First-principles data

When TiRuAl2 (Fm-3m) is calculated with r2SCAN, the magnetic moment is 0.14 μ_B/atom. We ran r2SCAN+rVV10 on PtNi4 (I4/m) and found that its magnetic moment is 0.68 μ_B/atom.